Simulation summary

| Crystal | Theory | La-C distance to the leaving ligand in the reactant [Å] | Total Wiberg-Mayer bond order to the leaving ligand | Relaxed force constant of the bond that breaks [N/m] | Bader charge on the leaving ligand in the reactant [e] | Electronic dissociation energy to unrelaxed fragments [kJ/mol] |
|---|---|---|---|---|---|---|
| gas-phase reaction La(vinyl)3 → La(vinyl)2 + vinyl | PBE0-D3(BJ) | 2.447 | 0.77 | 140 | -0.64 | 352 |